Simulation summary

r2SCAN run on ErCoC2 [Amm2], neutral C vacancy, C-rich finished: formation energy E_f = 1.6 eV
r2SCAN run on ζ-Cu10Sb3, V_Cu⁰ center, site 6h at 0.17 0.05 0.25, Cu-rich finished: formation energy E_f = -0.3 eV
r2SCAN run on 6H-zinc sulphide, V_Zn⁰ center, site 2b at 1/3 2/3 0.83, Zn-rich finished: formation energy E_f = 4.7 eV
r2SCAN run on La3Pt2Zn2Ge4 [Immm], neutral La vacancy, site 4j at 0.5 0 0.36, La-rich finished: formation energy E_f = 4.4 eV
r2SCAN run on YRuSi [Pnma], neutral Y vacancy, Y-rich finished: formation energy E_f = 3.5 eV
r2SCAN run on L12 TaRh3 [Pm-3m, cubic], V_Rh⁰ center, Rh-rich finished: formation energy E_f = 3.0 eV
r2SCAN run on HoBe13 [Fm-3c, cubic], V_Ho⁰ center, Ho-rich finished: formation energy E_f = 5.1 eV
r2SCAN run on CaPtSi3 [I4mm], neutral Pt vacancy, Pt-rich finished: formation energy E_f = 3.8 eV
r2SCAN run on SrAl2Ge2 [P-3m1, trigonal], V_Sr⁰ center, Sr-rich finished: formation energy E_f = 3.4 eV
r2SCAN run on GaAl2As3 [Cc, monoclinic], V_Ga⁰ center, Ga-rich finished: formation energy E_f = 4.2 eV
r2SCAN run on zinc orthotitanate [P4322, tetragonal], V_Ti⁰ center, Ti-rich finished: formation energy E_f = 13.7 eV
r2SCAN run on SmCo4B4 [P42/n, tetragonal], V_Co⁰ center, Co-rich finished: formation energy E_f = 2.5 eV
r2SCAN run on SrIrO4 [C2/c, monoclinic], V_Sr⁰ center, Sr-rich finished: formation energy E_f = 8.6 eV
r2SCAN run on HoCuSb2 [P4/nmm, tetragonal], V_Sb⁰ center, site 2b at 0.75 0.25 0.5, Sb-rich finished: formation energy E_f = 0.6 eV
r2SCAN run on D019 MoCo3 [P63/mmc], neutral Mo vacancy, Mo-rich finished: formation energy E_f = 3.0 eV
r2SCAN run on BaCu3O4 [Cmmm, orthorhombic], V_Ba⁰ center, Ba-rich finished: formation energy E_f = 6.7 eV
r2SCAN run on CaPtGa2 [Cmcm, orthorhombic], V_Ga⁰ center, Ga-rich finished: formation energy E_f = 1.6 eV
r2SCAN run on NaMgAs [P4/nmm, tetragonal], V_Na⁰ center, Na-rich finished: formation energy E_f = 2.0 eV
r2SCAN run on Mn2CoAl [F-43m], neutral Al vacancy, Al-rich finished: formation energy E_f = 3.0 eV
r2SCAN run on 1:2 ordered perovskite barium magnesium niobate, V_Ba⁰ center, site 2d at 1/3 2/3 0.33, Ba-rich finished: formation energy E_f = 9.7 eV
r2SCAN run on SrIrIn4 [Pmma, orthorhombic], V_In⁰ center, site 2f at 0.25 0.5 0.06, In-rich finished: formation energy E_f = 1.4 eV
r2SCAN+U run on Ca3Fe2O7 [Cmc21, orthorhombic], V_Ca⁰ center, site 8b at 0.19 0.24 0.06, Ca-rich finished: formation energy E_f = 8.4 eV
r2SCAN run on Ba2Mg12Al5 [R-3m, rhombohedral], V_Al⁰ center, site 9d at 0.5 0 0.5, Al-rich finished: formation energy E_f = 0.8 eV
r2SCAN run on magnesium metaphosphate [C2/c, monoclinic], V_O⁰ center, site 8f at 0.23 0.08 0.85, O-rich finished: formation energy E_f = 4.2 eV